TbIG garnet / revPBE+D3 / formation energy -2.13 eV atom⁻¹
Na₂In₂SiS₆ in Cc, monoclinic / B3LYP / formation energy -1.02 eV atom⁻¹
KEuGeS₄ in P2₁, monoclinic / rVV10 / formation energy -1.19 eV atom⁻¹
lead tetraborate (PbB₄O₇) in Pmn2₁, orthorhombic / MACE-MPA-0 (a learned potential that was trained on PBE), at its own relaxed structure and not DFT's / formation energy -2.20 eV atom⁻¹; vs measured: formation enthalpy -2858 kJ/mol (298 K)
Tl2O in R-3m / rVV10 / formation energy -0.68 eV atom⁻¹; vs measured: formation enthalpy -175 kJ/mol (298 K)
InPS₄ in I4̄, tetragonal / PBE+D3 / formation energy -0.39 eV atom⁻¹
CuV2S4 in Fd-3m / revPBE+D3 / formation energy -0.80 eV atom⁻¹
cobalt monophosphide (CoP) in Pnma, orthorhombic / vdW-DF3-opt2 / formation energy -0.63 eV atom⁻¹; vs measured: formation enthalpy -125.5 kJ/mol (rhomb, 298 K)
SeO2 in P42/mbc / r2SCAN0 / formation energy -0.64 eV atom⁻¹; vs measured: formation enthalpy -230 kJ/mol, or -0.795 eV/atom (298 K)
NdScO3 in Pnma / HSE06+D3 / formation energy -3.74 eV atom⁻¹
Ti2CS in P63/mmc / GGA-PBEsol / formation energy -1.38 eV atom⁻¹
A15 Zr₃Au in Pm3̄n, cubic / PET-OMat (a learned potential that was trained on PBE), at its own relaxed structure and not DFT's / formation energy -0.36 eV atom⁻¹